[DFT (LDA)] intermetallic MnRhNiIn [No. 47]: net moment = 1.12 μB/atom
[GAM] CrP₂Se₆ [No. 146], -1.5% biaxial strain in the (0001) plane: net moment = 0.22 μB/atom
[DFT (LDA)] titanium nickel antimonide TiNi₂Sb [No. 225], on the lattice of ZrNi2Sb: net moment = 0.00 μB/atom
[DFT-r2SCAN] CoPt5 [P4/mmm]: net moment = 0.68 μB/atom
[DFT-HSE06] KVHFBr₂ [No. 47]: net moment = 0.33 μB/atom
[rev-vdW-DF2+SOC] Cu2Sb-type MnAlGe [P4/nmm], +0.5% uniaxial strain along [100]: net moment = 0.58 μB/atom; vs measured: unstrained MnAlGe (Cu2Sb type, P4/nmm): saturation moment per atom 0.567 μB
[DFT (LDA)] intermetallic MnCu₁₄Sn [No. 123]: net moment = 0.26 μB/atom
[WC] barium iron platinum oxide BaFePtO₆ [No. 163], spins ferromagnetic: net moment = 0.24 μB/atom